Simulation summary

Formula  Space group  Case  Method  Remark  Result
elementary step CHCHCHC* → CHCHC* + CH* on Ru(0001) at an O precoverage of 11.8 nm⁻²  -  1.02 nm² cell  rev-vdW-DF2  -  carbon–carbon distance in the transition structure (bond being broken) 1.90 Å; magnitude of the imaginary vibrational wavenumber at the saddle point, slab kept rigid 490 cm⁻¹; net Bader charge of the adsorbate at the transition state -0.63 e; E_ZPE(TS) − E_ZPE(IS) -0.07 eV
amorphous multicomponent oxide with In, Ga and Zn cations in a mole ratio of 1:3:6  -  Zn atom (bonded to 5 O; 3.81 Å from the defect) at an O vacancy holding one H (charge +1; as H on metal; the missing O was bonded to 1 In, 1 Ga and 2 Zn; nearest metals Ga at 1.9 Å, Zn at 2.0 Å, Zn at 2.4 Å, In at 2.8 Å and Zn at 3.6 Å)  r²SCAN  such values missed their lab check; a learned potential made the glass; the sign means little, as η is near 1  ⁶⁷Zn C_Q -8.1 MHz; quadrupolar asymmetry parameter η_Q 0.98
SiI/TiSi2(021) adsorption system (C49 phase, Si outermost layer, axes ordered a < c < b)  -  -  optB88-vdW//rev-vdW-DF2  the same calculation in rev-vdW-DF2 missed its lab check  formation energy relative to SiH4(g), HI(g) and H2(g) -1.49 eV
gaseous RuH(O)3(OH)  -  -  ωB97X-D3(BJ)  a species has a lower, rearranged form  μ_tot 0.79 D
an isolated pair of neutral Be and Zn atoms  -  lowest electronic state found, head-on collision, by centre-of-mass energy  scalar-relativistic CCSD(T)  not checked against measurements  minimum approach distance at an energy of 1 eV 1.981 Å; minimum approach distance at an energy of 3 eV 1.663 Å; minimum approach distance at an energy of 10 eV 1.276 Å; minimum approach distance at an energy of 30 eV 0.951 Å; minimum approach distance at an energy of 100 eV 0.682 Å; minimum approach distance at an energy of 300 eV 0.4845 Å
the gas-phase dissociative ionization e⁻ + Zr(CH2tBu)Cl3 → ZrCl3 + CH2tBu⁺ (rearranged) + 2 e⁻  -  -  B2GP-PLYP-D3(BJ)//ωB97X-D3(BJ)  not checked against measurements  thermodynamic energy threshold E_thr at 0 K 9.41 eV
SiH3(NMe2) adsorbed on amorphous SiO2 with 4.1 F per nm²  -  coverage 0.69 per nm², intact  r²SCAN+rVV10  one small patch, and a learned potential made the glass; the surface is metastable, as it has a lower form  Q_Bader(adsorbate), net 0.04 e; adsorption-induced change in vacuum level, ΔE_vac -0.06 eV
clean Ge(001)-(2×1) surface  -  reaction PH3(g) → PH2* + H* (dissociative adsorption; PH2 goes to the Ge atom and H to the Sn atom) at neighbouring atoms of two dimers in one row (bare Ge and bare Sn), 2.56 nm² cell  r²SCAN+rVV10  this method missed its lab check on barriers  activation barrier from the adsorbed state 0.82 eV; TS energy vs. separated reactants -0.20 eV; reverse barrier height E_b,rev 0.74 eV
Ni2Al3  P-3m1  O migration by the interstitial mechanism, in the fastest direction, within the (001) plane  PBEsol + harmonic transition-state theory on rescaled r²SCAN geometries and vibrations  not checked against measurements; a lower path may have been missed; reaching this path from the most stable site may cost more  common logarithm of the diffusion constant in m² s⁻¹ at 100 °C -18.9; common logarithm of the diffusion constant in m² s⁻¹ at 400 °C -13.8; common logarithm of the diffusion constant in m² s⁻¹ at 800 °C -11.5; Arrhenius activation energy E_a of diffusion at 400 °C 0.84 eV; log10 D_0 (D_0 in m²/s, T = 400 °C) -7.5
amorphous In-Zn oxide (In:Zn = 1:5)  -  O atom (bonded to 4 Zn at 1.94 to 2.05 Å), defect-free, quenched sample 2  HSE06 on r²SCAN geometries  such values missed their lab check; a learned potential made the glass; the sign means little, as η is near 1  nuclear quadrupole coupling constant C_Q of ¹⁷O 2.08 MHz
the gas-phase dissociation Mo(MeCp)(CO)2(NO)⁻ → Mo(MeCp)(CO)2⁻ + NO  -  -  ωB97M-V//ωB97X-D3(BJ)  not checked against measurements  ΔE_diss(0 K) 2.47 eV
am-InGaZnO4  -  O atom (of a hydroxyl; neighbours In at 2.23 Å (which has 5 O), In at 2.28 Å (6 O), In at 2.52 Å (6 O); H at 0.974 Å; 0.97 Å from the defect) at interstitial H (charge +1; as a hydroxyl; nearest metals In at 2.4 Å, In at 2.6 Å, Ga at 2.9 Å, In at 3.0 Å and Ga at 3.1 Å), 1 eV broadening, energy scale calibrated to ZnO's measured peak  r²SCAN with a full core hole  not checked against measurements; a learned potential made the glass  O K-edge absorption cross section at the 1st of 2 peaks 1.75 Mb; O K-edge XANES peak height (absolute cross section, 2nd of 2 peaks) 0.82 Mb
reaction Rh(Cp)* → Rh(cyclo[CCHCHCHCH])* + H* on Rh(211)  -  -  RPBE//rev-vdW-DF2  this method puts whole depositions too far uphill  reaction energy with each species adsorbed separately 0.36 eV
bare (110) face of tungsten  -  reaction Hf(OtBu)4 → C16H35HfO4* + H* (by C-H scission; Hf(OtBu)4 = tetrakis(tert-butoxo)hafnium) at a full inhibitor layer of pyridine (bound by pyridine → C5H4N* + ½ H2; 4.7 per nm²), less one molecule per cell,, 1.48 nm² cell, gas at 10 Pa  transition-state theory on optB88-vdW//r²SCAN+rVV10  not checked against measurements; the inhibitors move aside, over an unknown barrier; with estimated vibrations  k_B T² d ln k/dT for the reaction from the adsorbed state at 250 °C 1.25 eV; lg(k/s⁻¹) for the reaction starting from the adsorbed state, 250 °C -2.3; log10 of the backward rate constant (s⁻¹) at 250 °C 10.8; log10 of the reactive sticking coefficient at 250 °C -11.1
[Cd(C6H5O7)(H2O)5]⁻ in aqueous solution  -  capped trigonal prismatic, singlet, ligand bound by 1 alcohol OH and 1 carboxyl O, protonated at coordinated alcohol O; ligand, in any protonation state: citrate  ωB97M-V/SMD//B3LYP-D4 with no outer waters  -  Cd-O(carboxyl) bond order (Wiberg) 0.12; Wiberg bond order from Cd to the ligand's alcohol OH 0.08; minimum Cd–water Wiberg bond order 0.07; max. WBI(Cd–OH2) 0.10
zinc-blende ZnSe  -  Sb on the Se site (SbSe)  r²SCAN with HSE06 band edges  this method missed its lab check  highest stable defect charge state 1 e; lowest stable net charge -1 e
the reaction acac* + O* → CH3C(O)CHC(CH2)O* + OH* on Mo(321)  -  acac: acetylacetonate  harmonic transition-state theory on optB88-vdW//rev-vdW-DF2  the same calculation in rev-vdW-DF2 missed its lab check on barriers  log10 of the forward rate constant in s⁻¹ at 200 °C, per site at unit coverages 1.6; log10 of the forward rate constant in s⁻¹ at 300 °C, per site at unit coverages 3.6; log10 of the forward rate constant in s⁻¹ at 400 °C, per site at unit coverages 5.0; common logarithm of the rate constant of the back reaction in s⁻¹ per site, at 300 °C and unit coverages 5.2
H-terminated Si0.5Ge0.5(100)-(2×1) with one H per dimer atom  -  reaction Si-H* + MoO2Cl2 → Si-MoO2Cl* + HCl (ligand exchange on a hydrogen-ended surface), 1.22 nm² cell  r²SCAN+rVV10  not checked against measurements; one random arrangement of the alloy  activation barrier from the adsorbed state 1.28 eV; TS energy vs. separated reactants 0.82 eV; reverse barrier height with respect to the products in their adsorbed state 0.52 eV; maximum uphill energy along the full pathway through desorption, from any state to any later one 1.28 eV
aqueous conversion of [Ce(HO2)2(H2O)5]²⁺ (distorted tricapped trigonal prismatic, singlet, ligand bound by 2 O and 2 OH, protonated at coordinated O ×2) to [Ce(HO2)2(H2O)4]²⁺ (dodecahedral, singlet, ligand bound by 2 O and 2 OH, protonated at coordinated O ×2)  -  balanced by liquid water; ligand, in any protonation state: peroxide  ωB97M-V/SMD//B3LYP-D4 with no outer waters  not checked against measurements  standard free energy change ΔG° at 25 °C 1.8 kJ mol⁻¹
amorphous MoO3 slab with a surface OH density of 4.1 per nm², modeling the native oxide on molybdenum  -  reaction O-H* + hexyne → O-(hexyne·H)* (hexyne = 3-hexyne), 1.46 nm² cell, gas at 10 Pa  transition-state theory on HSE06-D3(BJ)//r²SCAN+rVV10  r2SCAN+rVV10 missed its lab check on sticking probabilities; one patch of a glass that a learned potential made  k_B T² d ln k/dT for the reaction from the adsorbed state at 250 °C 0.87 eV; lg(k/s⁻¹) for the reaction starting from the adsorbed state, 250 °C 3.5; log10 of the forward rate per site in s⁻¹ at 250 °C, ignoring the reverse reaction -3.5
slab model of the monoclinic Hf0.5Zr0.5O2 (011) surface (P21/c, free-standing, 8 cation layers)  -  Hf and Zr in alternate planes, with 3 H2O taken up on each face per 38 Å² cell  r²SCAN+rVV10  not checked against measurements; sensitive to the arrangement of H  Δd_1,2/d_bulk (cation layers counted from the higher-vacuum-level face) 4.6 %; Δd_2,3/d_bulk (cation layers counted from the higher-vacuum-level face) -1.5 %; Δd_3,4/d_bulk (cation layers counted from the higher-vacuum-level face) 2.8 %; Δd_4,5/d_bulk (cation layers counted from the higher-vacuum-level face) -0.8 %; Δd_5,6/d_bulk (cation layers counted from the higher-vacuum-level face) 2.8 %; Δd_6,7/d_bulk (cation layers counted from the higher-vacuum-level face) -1.6 %
dissociative electron attachment to gas-phase SnH(SiH3) producing SnH⁻ and SiH3  -  -  CCSD(T)//ωB97X-D3(BJ)  not checked against measurements  thermodynamic energy threshold E_thr at 0 K 0.98 eV
F-adsorbed Ir(111) (θ = 1.3 F/nm², initially adsorbate-free surface)  -  0.76 nm² cell  r²SCAN+rVV10  this method missed its lab check on level shifts  vacuum level relative to the Fermi level 6.09 eV; change in work function from the unmodified surface 0.45 eV
baddeleyite-type HfO2  -  F–Sn defect pair (FO–SnHf), charge +1, on the O site with 3 Hf at 2.04 to 2.14 Å, atom: F with 2 Hf at 2.13 to 2.16 Å, 1 Sn at 2.35 Å and 4 O at 2.50 to 2.72 Å, part of the defect  r²SCAN  -  F Bader charge q (ground state) -0.79 e
gas-phase reaction Hf(OMe)3(SH) → Hf(OMe)3 + SH  -  -  a collision-limit estimate on ωB97M-V//PBE0-D3(BJ)  not checked against measurements  log10 k_∞ (s⁻¹), upper bound, 200 °C -25.1; log10 k_∞ (s⁻¹), upper bound, 300 °C -17.3; log10 k_∞ (s⁻¹), upper bound, 400 °C -11.9
an N dangling bond (backed by three Al) near the interface of Al2O3 on Al0.25Ga0.75N(0001)  -  1.1 Å into the Al0.25Ga0.75N from interface 2, the N face, (000-1), of Al0.25Ga0.75N against Al2O3, total charge +1, reaction: among the atoms of N-H + H on an anion, a step that breaks N-H, Al-O and O-H and forms N-H and O-H  r²SCAN  one path at one site in one model; a more direct path may be much lower; only H's modes are counted, with one too many at the saddle; not checked against measurements  vibrational zero-point term in the forward activation barrier for ¹H -0.121 eV; ZPE(TS) − ZPE(initial state), D isotope -0.085 eV; zero-point vibrational energy correction to the reverse activation barrier, ordinary hydrogen (¹H) -0.116 eV; ΔZPE of the reverse barrier with deuterium -0.082 eV; ZPE correction to ΔE_rxn with ordinary hydrogen (protium) -0.005 eV; zero-point energy correction to the reaction energy, with deuterium -0.003 eV
Ru_Al substitution at the (101)[010] STGB in θ-CuAl2  -  4.34 solute atoms per nm²  LAK + Landauer transport  the same calculation in r2SCAN missed its lab check on pure metals' clean boundaries; a lower structure of the clean boundary exists; may not be converged  Δγ_GB (specific resistance change from the clean GB) 0.693 fΩ m²; specific resistance (resistance × area) 1.37 fΩ m²; average reflection probability R 56.7 %; ballistic Landauer conductance per unit area 0.4140 ×10¹⁵ S/m²
hydrogenated amorphous silicon carbon nitride (SiCN:H) with 21 at.% H (model composition Si46N32C26H28)  -  reaction Si-H + HF → Si-F + H2 of one molecule with one Si-H bond, at one 1.49 Å bond picked for a low transition state, with the attacked Si bonded to 1 H, 1 N and 2 C, and the leaving H to 1 Si  r²SCAN on r²SCAN+rVV10 geometries  not checked against measurements; the glass is a bond-switching model; other bonds change too; this glass's gap and easiest reactions may be those of defects  reactant complex energy with respect to the isolated molecule and the empty glass -0.31 eV
amorphous In-Ga-Zn oxide (In:Ga:Zn = 3:1:1)  -  In atom (bonded to 6 O; 3.39 Å from the defect) at an O vacancy (charge 0; the missing O was bonded to 1 In and 2 Ga; nearest metals Ga at 1.6 Å, In at 1.7 Å, Ga at 2.4 Å, Zn at 2.6 Å and In at 3.4 Å)  HSE06 on r²SCAN geometries  such values missed their lab check, which had only other elements; a learned potential made the glass  QCC C_Q for In-115 177 MHz
c-Si  -  H interstitial (H_i), charge 0, spin 1/2, about D3d symmetry, nucleus: Si with 4 Si at 2.35 to 2.36 Å, 4.15 Å from the atom with the most spin, mean of 6 alike  r²SCAN on HSE06 geometries  this charge is never the stable one; probably depends on the cell's size; the isotropic part lacks core polarization  ²⁹Si isotropic hyperfine coupling constant -6.63 MHz; A_dip(²⁹Si) (A∥ = A_iso + 2A_dip) -0.06 MHz
missing O atom near the interface of amorphous HfO2 with amorphous In2O3  -  5.5 Å into the amorphous HfO2 from interface 2, total charge 0, reaction: the O vacancy + H2 → 2 H on its cations  r²SCAN  one path at one site in one model; may include a change elsewhere in the stack; only H's modes are counted; not checked against measurements  vibrational zero-point term in the forward activation barrier for ¹H -0.193 eV; ZPE(TS) − ZPE(initial state), D isotope -0.136 eV; zero-point vibrational energy correction to the reverse activation barrier, ordinary hydrogen (¹H) -0.164 eV; ΔZPE of the reverse barrier with deuterium -0.116 eV; ZPE correction to ΔE_rxn with ordinary hydrogen (protium) -0.029 eV; zero-point energy correction to the reaction energy, with deuterium -0.020 eV
the gas-phase reaction AlH2Cl → AlH2 + Cl  -  -  a collision-limit estimate on r²SCAN-D4//PBE0-D3(BJ)  not checked against measurements  log10 k_∞ (s⁻¹), upper bound, 200 °C -38.0; log10 k_∞ (s⁻¹), upper bound, 300 °C -28.5; log10 k_∞ (s⁻¹), upper bound, 400 °C -21.8